ZnBi2Te4, two-dimensional (2D) nanosheet by GGA-PBE -> ionization energy 5.1 eV